Computed values

With B3LYP-D4/C-PCM, we obtain for the aqueous cleavage of the Si-N bond of Si(NHSiH3)3-NH2 (a cluster model of silicon nitride) by HF (3 further explicit waters, etchant at 1 mol/L, associative path) (remark: this method missed its lab check; ωB97M-V's Si-N barriers are far below those from measured etch rates) a free-energy increase ΔG at 25 °C between the two states identified by ωB97M-V as setting the barrier of 17.7 kJ/mol.